DFT results

Q: What does r2SCAN+U give for MgMo4O8Zn (No. 216)?
A: The energy of formation is -2.1 eV/atom.

Task: estimate the DFT-r2SCAN result for InPt (No. 198) (spin polarization neglected).
Answer: energy of formation -0.5 eV/atom

Q: What does r2SCAN+rVV10 give for Hf2O6RbY (No. 14)?
A: The energy of formation is -3.6 eV/atom.

Task: estimate the DFT-PBEsol result for Na4NbO6Y (No. 5).
Answer: energy of formation -2.5 eV/atom

Task: estimate the DFT-r2SCAN result for GdMg11FeSi11O36 (P1).
Answer: energy of formation -2.8 eV/atom

Q: What does DFT-r2SCAN give for Co4Fe7V (No. 71)?
A: The energy of formation is -0.2 eV/atom.

Q: What does DFT-r2SCAN give for Al3CuHfTa (No. 160)?
A: The energy of formation is -0.5 eV/atom.

Task: estimate the r2SCAN+rVV10 result for Cd2Hg6K3S12V (No. 23).
Answer: energy of formation -0.6 eV/atom

Q: What does r2SCAN+U+rVV10 give for Bi2Sb3Te5 (No. 6)?
A: The energy of formation is -0.1 eV/atom.

Task: estimate the r2SCANh result for B16Cu15HSSe31 (No. 1).
Answer: energy of formation -0.2 eV/atom

Task: estimate the r2SCAN+rVV10 result for CsTa8Te12 (No. 2).
Answer: energy of formation -0.5 eV/atom

Q: What does DFT-r2SCAN give for CsLi11Nb12O24 (P-3)?
A: The energy of formation is -2.5 eV/atom.

Task: estimate the DFT-r2SCAN result for Al13Cu2Ge2Ni12 (No. 83).
Answer: energy of formation -0.5 eV/atom

Q: What does DFT-r2SCAN give for K3Cu2Au11 (P21/m)?
A: The energy of formation is -0.2 eV/atom.

Task: estimate the DFT-r2SCAN result for Zr4Ru3Si (Im-3m).
Answer: energy of formation -0.6 eV/atom

Task: estimate the DFT-HSE06 result for CuNaO2 (No. 12).
Answer: energy of formation -0.9 eV/atom